Simulation summary

| Crystal | Case | Theory | Remark | C_Q (e²qQ/h) of ¹¹⁵In [MHz] |
|---|---|---|---|---|
| underdense amorphous InGaZnO4 of density 5.24 g/cm³ | In atom (bonded to 5 O at 2.00 to 2.64 Å), non-defective cell, melt-quench realization 3 | LAK on r2SCAN geometries | such values missed their lab check, which had only other elements; a learned potential made the glass | 353 |